{"compound": "Ga DB (As_2O back-bonded) near Al₂O₃/GaAs(001) with Ga termination", "system": "0.8 Å into the GaAs from interface 1, the upper cation-terminated (001) face of GaAs against Al2O3, total charge 0, reaction: Ga• + H2 → Ga-H + H", "method": "RPBE", "remark": "one path at one site in one model; not checked against measurements", "reaction energy at infinite separation of reactants and products [eV]": 1.71}
{"compound": "bare MgO(100)", "system": "one impact of a neutral 35 eV Ar atom, incident along the normal, aimed at a point 0.1 Å from the middle of the widest gap between the top atoms, on a line that passes 1.40 Å from O at the top and 1.45 Å from Mg at the top, slab at 0 K, depths below the host's highest atom, negative above it", "method": "r2SCAN molecular dynamics", "remark": "the total energy wasn't well conserved; one trajectory, not a mean", "ΔE_pot at 1 fs [eV]": -0.05, "ΔE_pot at 6 fs [eV]": -0.04, "ΔE_pot at 11 fs [eV]": 0.23, "ΔE_pot at 16 fs [eV]": 1.98, "ΔE_pot at 21.4 fs [eV]": 8.89, "ΔE_pot at 25.1 fs [eV]": 14.91}
{"compound": "bixbyite Y₂O₃", "system": "Zr-on-Y substitution next to a Ca-on-Y substitution, charge +1, spin 1/2, on the Y site with 6 O at a mean 2.28 Å and the Y site with 6 O at a mean 2.28 Å, about C1 symmetry, nucleus: Ca with 6 O at 2.34 to 2.50 Å, part of the defect, 2.5 Å from the atom with the most spin", "method": "PBEsol on HSE06 geometries", "⁴³Ca nuclear quadrupole coupling constant [MHz]": -4.43, "Voronoi spin population of the atom [electrons]": -0.001}
{"compound": "monoclinic HfO2", "space_group": "P21/c", "system": "Zr on Hf's site next to a vacancy of O, charge -2, on the O site with 4 Hf at 2.14 to 2.25 Å, atom: Hf with 6 O at 2.11 to 2.24 Å, 2.0 Å from the defect", "method": "PBEsol ΔSCF on r2SCAN geometries", "remark": "such values missed their lab check, which had only other elements; the ground state's spin is unsure; the frozen core may make Hf's shifts 10 to 20% too large; less sure, as charge may have moved towards the hole", "Hf 4f core-level shift relative to the perfect crystal [eV]": -1.74}
{"compound": "the reaction Ti(C6H6)2* → Ti(cyclo[CCHCHCHCHCH])(C6H6)* + H* on Si-terminated C54-TiSi2(111) precovered with 1.7 C6H6 per nm²", "system": "1.82 nm² cell", "method": "harmonic transition-state theory on r2SCAN+rVV10//rev-vdW-DF2", "remark": "the same calculation in rev-vdW-DF2 missed its lab check on clean surfaces' barriers; the barrier may be too low, as DFT didn't follow the whole path; may be too fast, as any rise to the separated fragments isn't counted", "lg(k_fwd/s⁻¹) at 200 °C": 7.3, "lg(k_fwd/s⁻¹) at 300 °C": 8.1, "lg(k_fwd/s⁻¹) at 400 °C": 8.7}
{"compound": "β-Si₃N₄(101̄0) with 4.5 NH₂/nm² and 4.5 NH/nm²", "system": "band of the wag of NH2 bonded to Si (one mode per cell) at the reacting site after the step N-H* + SiMe3(NMe2) → N-SiMe3* + HNMe2, 1.3 nm² cell", "method": "HSE06-D3(BJ)", "remark": "such values missed their lab check in r2SCAN+rVV10; the product may have lower forms; less sure, as it couples to atoms that were held", "harmonic frequency [cm-1]": 728}
{"compound": "amorphous In-Ga-O with In:Ga = 3:1", "system": "O atom (bonded to 3 In; 2.99 Å from the defect) at an O vacancy (charge 0; the missing O was bonded to 2 In and 1 Ga; nearest metals In at 1.6 Å, Ga at 1.6 Å, In at 2.3 Å, In at 3.2 Å and Ga at 3.5 Å)", "method": "HSE06 on r2SCAN geometries", "remark": "such values missed their lab check; a learned potential made the glass", "oxygen-17 quadrupolar coupling C_Q [MHz]": 5.34}
{"compound": "substitutional Ga on the Si site near the interface of SiO₂ on the polar faces of GaN", "system": "2.0 Å into the amorphous SiO2 from interface 1, the Ga face, (0001), of GaN against SiO2, at a site bonded to 4 O", "method": "DFT-HSE06", "remark": "one site in one model", "net spin magnetic moment in charge state +1 [Bohr magnetons]": 0.00, "nearest-neighbour distance of the Ga atom (Ga–O), q = +1 [Å]": 1.744, "atomic charge of Ga in the intrinsic atomic orbital basis, charge state +1 [e]": 1.22}
{"compound": "bare w-ZnO(101̄0)", "system": "N atom (in C4H12NSi; bonded to 2 C and Si, and to Zn of the surface) of the adsorbed product of the step SiH2(NEt2)2 → SiH2(NEt2)* + NEt2*, coverage 0.75 per nm²", "method": "r2SCAN+rVV10", "remark": "the product may have lower forms", "shortest N–C bond length [Å]": 1.49, "max. N-C bond distance [Å]": 1.50, "r(N-Si) [Å]": 1.78, "N(adsorbate)-Zn(surface) bond distance [Å]": 2.11, "Δz above the uppermost heavy atom of the adsorbate-free surface [Å]": 1.8}
{"compound": "cubic SrTiO₃:Mo (Pm-3m) with Mo_Ti on 3.7% of Ti sites, 6.2×10²⁰ cm⁻³", "system": "periodic array of neutral dopants, at the undoped r2SCAN lattice, site symmetry 4/mmm, no spin-orbit coupling", "method": "LAK on r2SCAN geometries", "remark": "not checked against measurements; another form is close in energy, and other methods may prefer it", "shift of the valence band maximum on doping, referenced to the host atomic cores [eV]": -0.026, "spectral weight retained by the valence band edge [%]": 100, "Mo character of the VBM [%]": 0.0, "minority-minus-majority spin splitting of the valence band maximum (VBM) [eV]": 0.002}
{"compound": "Mo", "space_group": "Im3̄m", "system": "random distribution of Re on the Mo sublattice, 6.0 per 100 lattice sites", "method": "DFT-PBEsol", "typical spacing from one rhenium atom to the closest other rhenium atom [Å]": 3.18, "typical nearest-neighbor distance from Re to Mo [Å]": 2.69, "typical spacing from one molybdenum atom to the closest other molybdenum atom [Å]": 2.69}
{"compound": "amorphous In-Zn oxide (In:Zn = 1:2)", "system": "O atom (bonded to 5 Zn; 3.61 Å from the defect) at interstitial H (charge +1; as a hydroxyl; nearest metals Zn at 2.4 Å, Zn at 2.5 Å, In at 2.7 Å, In at 2.7 Å and Zn at 3.0 Å)", "method": "DFT-r2SCAN", "remark": "such values missed their lab check; a learned potential made the glass", "oxygen-17 quadrupolar coupling C_Q [MHz]": 2.98, "quadrupolar asymmetry": 0.57}
{"compound": "ligand-exchange pathway from ZrF₄ + SiH₂I₂ to ZrF₃I + SiH₂FI in the gas phase", "method": "PW6B95-D3(BJ)//ωB97X-D3(BJ)", "remark": "not checked against measurements", "ΔH‡(298 K) relative to separated reactants on the singlet surface [kJ mol⁻¹]": 30.6}
{"compound": "the reactant complex of the gas-phase ligand exchange NiH(tmeda)Cl + BH3 → NiH2(tmeda) + BH2Cl", "system": "triplet; tmeda: tetramethylethylenediamine", "method": "ωB97X-V", "Hirshfeld partial charge summed over the first reactant's atoms [e]": 0.29, "net spin population on the first reactant fragment": 1.85}
{"compound": "a-InGaZnO₄ cooled at a rate of 270 × 10¹² K/s", "system": "In atom (bonded to 5 O; to 6 O without the defect; 2.29 Å from the defect) at an O vacancy with one H 2.3 Å away (charge -1; as H on metal; the missing O was bonded to 2 In and 2 Zn; the metals nearest to the vacant site are Zn at 1.6 Å, In at 1.8 Å, Zn at 1.9 Å, In at 2.3 Å and Ga at 3.4 Å)", "method": "DFT-r2SCAN", "remark": "not checked against measurements; a learned potential made the glass; it may ionize in a larger cell; metals trap two of the electrons, and in HSE06 such forms are almost never as stable as charge +1; without the cell's charged background, about 0.2 eV higher per unit of positive charge; with the core hole its sign may differ", "In 1s binding energy shift without final-state effects, relative to the In average in the defect-free film [eV]": 0.07, "initial-state indium 1s core-electron binding energy minus that of the same atom without the defect [eV]": 0.31}
{"compound": "SiO₂(101) surface in the α-cristobalite phase with a silanol number of 4.9 OH/nm² (single silanols)", "system": "etch step (*O)3SiF + H2O(g) → (*O)2SiF(OH) + *OH (H2O breaking the Si-O back bond; biaxially strained by +4%), 1.76 nm² cell", "method": "HSE06-D3(BJ)//r2SCAN+rVV10", "remark": "the reference surface relaxed to a lower form", "calculated gap between the highest occupied and lowest unoccupied levels of the thin slab before reaction, including surface states [eV]": 7.54, "energy of the highest occupied state of the initial slab, referenced to vacuum [eV]": -9.09, "energy of the lowest unoccupied state of the initial slab, referenced to vacuum [eV]": -1.54, "calculated transition-state bandgap of the thin slab with surface states [eV]": 7.38, "calculated gap between the highest occupied and lowest unoccupied levels of the thin slab with adsorbed products, including surface states [eV]": 7.44}
{"compound": "the gas-phase oxidative addition Ru(CH2CHCH2)2 + H2O → RuH(CH2CHCH2)2(OH)", "method": "CCSD(T)//ωB97X-D3(BJ)", "remark": "the same calculation in ωB97M-V missed its lab check on activation energies; its basis overbinds saddles with such heavy atoms, so the barrier is probably too low", "ΔH‡(298 K) relative to separated reactants on the singlet surface [kJ mol⁻¹]": 23.8}
{"compound": "Pca2_1 Hf₀.₅Zr₀.₅O₂(001) ferroelectric capacitor with Si-terminated CoSi₂(001) electrodes under short-circuit boundary conditions", "system": "8 cation planes thick, ordered alloy, fluorite-type CoSi2 strained to fit the film, abrupt single-domain model, polarization counted from cubic fluorite, with 1/2 H added for each outermost cation at its top interface, polarized toward the top interface", "method": "LDA on r2SCAN+rVV10 geometries", "remark": "not checked against measurements; the electrode is strained by up to 5.1%; includes any change in the interface's reconstruction", "H uptake energy of the interface relative to the stoichiometric interface and H₂ at 0 K, uncorrected [eV per H added]": 0.22}
{"compound": "Sr-doped antipolar orthorhombic Pbca Hf₀.₅Zr₀.₅O₂ with 6.25% Sr on the cation sites and 3.12% charge-compensating O vacancies on the O sites", "system": "clamped to the polar phase's (111) plane at 0% biaxial strain, in its own lowest orientation, one quasi-random Hf15Zr15Sr2O62 cell", "method": "DFT-PBEsol", "remark": "not checked against measurements", "smallest of the three pseudocubic lattice parameters [Å]": 5.019, "intermediate-length cell edge in the pseudocubic setting [Å]": 5.111, "max(apc, bpc, cpc) [Å]": 5.265}
{"compound": "aqueous cleavage of the Ge-Ge bond of Ge(OH)-Ge at a corner of a ten-atom cage cut from germanium and capped with H, as on a (111) face (a cluster model of germanium) by F⁻", "system": "3 further explicit waters, etchant at 1 mol/L, direct path with no adduct", "method": "ωB97M-V/SMD//B3LYP-D4", "remark": "this method missed its lab check; ωB97M-V's barriers for Ge and SiGe are far above those from measured etch rates", "Gibbs free energy barrier at 25 °C (largest rise from the reactants or any preceding minimum) [kJ mol⁻¹]": 141.9, "common logarithm of the transition-state theory (TST) rate per bond per second in 1 molar etchant at 25 °C": -12.1, "log10 of the bimolecular Eyring rate constant per bond (L mol⁻¹ s⁻¹, 25 °C, dilute limit)": -12.1}
{"compound": "isolated Ni(ads) on biaxially strained Ag(111) (ε = −1.5%, compressive)", "method": "transition-state theory on RPBE with r2SCAN+rVV10's prefactor", "remark": "not checked against measurements; only a scale, as the barrier is under 3 kT", "surface-diffusion hop rate per path, lowest-barrier direction, 25 °C [s⁻¹]": 3.2e+11, "surface-diffusion hop rate per path, lowest-barrier direction, 100 °C [s⁻¹]": 4.6e+11, "surface-diffusion hop rate per path, lowest-barrier direction, 250 °C [s⁻¹]": 7.1e+11, "surface-diffusion hop rate per path, lowest-barrier direction, 400 °C [s⁻¹]": 9e+11}
{"compound": "gaseous RhH(SiH3)2(PF3)3", "method": "ωB97X-D3(BJ)", "permanent electric dipole moment (μ) [D]": 1.40}
{"compound": "initial complex of TiHCl₃ with BH₃ on the gas-phase ligand-exchange pathway to TiH₂Cl₂ + BH₂Cl", "system": "singlet", "method": "ωB97M-V//ωB97X-D3(BJ)", "remark": "not checked against measurements", "H − H(separated reactants) at 298 K [kJ mol⁻¹]": -170.5}
{"compound": "MoCl₄* + SiH₃* → MoCl₃* + SiH₃Cl* over the Mo/Si-terminated (110) surface of the tetragonal polymorph of MoSi₂", "method": "harmonic transition-state theory on r2SCAN+rVV10//rev-vdW-DF2", "remark": "the same calculation in rev-vdW-DF2 missed its lab check on barriers", "log10 of the forward rate coefficient in s⁻¹ per surface site at 200 °C, for unit coverages of the reactants": 4.7, "log10 of the forward rate coefficient in s⁻¹ per surface site at 300 °C, for unit coverages of the reactants": 6.2, "log10 of the forward rate coefficient in s⁻¹ per surface site at 400 °C, for unit coverages of the reactants": 7.3, "log10 of the reverse rate constant in s⁻¹ at 300 °C, per site at unit coverages": 9.2}
{"compound": "thermal ALD of RuAl on Al/Ru-terminated RuAl(110) from Ru(acac)3, then AlH3(N(CH3)3)", "system": "doses: 10 Pa for 2 s then 100 Pa for 10 s, with 5 s purges, acac: acetylacetonate", "method": "a mean-field microkinetic model on rev-vdW-DF2 (worse than guessing on published processes)", "remark": "this model missed its lab check; the precursor already loosens a ligand as it lands; the model has no sink for the precursor's carbon, so any that stays limits growth; by-products leave only because the model's crowding weakens their binding; the cycles deposit an excess of the co-reactant's metal, off the film's composition, with solid C favoured; the co-reactant alone keeps depositing its own metal", "net areal density of Al atoms added per cycle at 300 °C [atoms/nm²]": 1.2e+07, "net areal density of Ru atoms added per cycle at 300 °C [atoms/nm²]": 0.42}
{"compound": "wurtzite AlN with 16.7% Mg and 16.7% Zr on the cation sublattice", "system": "(0001) film at +3% biaxial strain, one quasi-random Al32Mg8Zr8N48 cell, uniform polarization reversal through the layered hexagonal structure", "method": "DFT-PBEsol", "remark": "not checked against measurements", "switching barrier Eb [meV per formula unit]": 62.4, "energy offset of the reversed-polarization state from the starting state, without dopant migration [meV per formula unit]": -6.4, "Ps = ΔP/2 along the c axis [μC/cm2]": 90.2}
{"compound": "free-standing (011̄1) film of 6 cation layers cut from hexagonal (P-3m1) La₂O₃", "system": "indexed on a 3.9 × 3.9 × 6.1 Å cell, at +2% biaxial strain, bare", "method": "r2SCAN+rVV10", "remark": "this method missed its lab check", "cation layer 1–2 spacing change vs. bulk (layer 1 at surface, avg. of both sides) [%]": -1.4, "cation layer 2–3 spacing change vs. bulk (layer 1 at surface, avg. of both sides) [%]": 0.6, "cation layer 3–4 spacing change vs. bulk (layer 1 at surface, avg. of both sides) [%]": -0.2}
{"compound": "interstitial H near the interface of Al2O3 on cation-terminated In0.5Ga0.5As(001)", "system": "7.3 Å into the In0.5Ga0.5As from interface 1, the upper cation-terminated (001) face of In0.5Ga0.5As against Al2O3, bonded to 1 As at charge +1, bonded to 1 Ga at charge -1", "method": "DFT-HSE06", "remark": "one site in one model", "net spin magnetic moment in charge state -1 [Bohr magnetons]": 0.00, "nearest-neighbour distance of the H atom (H–Ga), q = -1 [Å]": 1.649, "atomic charge of H in the intrinsic atomic orbital basis, charge state -1 [e]": -0.19}
{"compound": "Co(C₇H₅O₂)(H₂O)₅⁺ (aq)", "system": "octahedral, quartet, ligand bound by 1 carboxyl O; ligand, in any protonation state: benzoate", "method": "ωB97M-V/SMD//B3LYP-D4 with no outer waters", "IAO charge on Co [e]": 1.42, "intrinsic atomic orbital charge on the benzoate ligand [e]": -0.77, "mean IAO fragment charge per aquo ligand [e]": 0.07, "intrinsic atomic orbital (IAO) charge of the most positive hydrogen [e]": 0.435, "spin population at the Co center": 2.80}
{"compound": "the gas-phase dissociation MnCp(CO)2(NH3) → MnCp(CO)(NH3) + CO", "method": "B2GP-PLYP-D3(BJ)//ωB97X-D3(BJ)", "remark": "not checked against measurements; the double hybrid and the other functionals disagree; a ground state's spin is unsure; spin-contaminated", "energy required to break the bond at T = 0 K [eV]": 2.98}
{"compound": "substitutional Ir at a top-layer Si site of the Si-terminated NbSi₂(101̄2) surface", "system": "Ir relaxes off the site", "method": "RPBE on rescaled rev-vdW-DF2 geometries", "remark": "the same calculation in rev-vdW-DF2 missed its lab check on pure metals", "energy to replace one silicon atom with iridium using the elemental solids as reservoirs [eV]": 1.21, "segregation energy ΔE_seg referenced to a like site 4.1 Å beneath the surface (negative values favour this site) [eV]": -0.16}
{"compound": "interstitial Ge in amorphous Ta₃N₅", "system": "mean over cells' lowest sites", "method": "DD-PBE0 on r2SCAN geometries", "remark": "not checked against measurements; a learned potential made the glass; charge or spin leaves the guest in some cells; a charge between them is left out, as it didn't stay on the guest", "transition level (2+/4+) above Ev [eV]": 1.46}